Simulation summary

1. GaIr2Mn (Fm-3m, no. 225): rev-vdW-DF2 E_f -0.30 eV/atom